First-principles data

Compound & Symmetry & Theory & Mean-field ordering temperature [K] & Asymptotic Curie temperature [K] & Spin-wave bandwidth [meV] & Largest spin-wave velocity [km s⁻¹] & Minimum spin-wave velocity [km s⁻¹] \\
\hline
CuMg$_{14}$NiO$_{16}$ & Pmmm, #47 & r2SCAN & 244 & -206 & 70 & 30 & 8.1 \\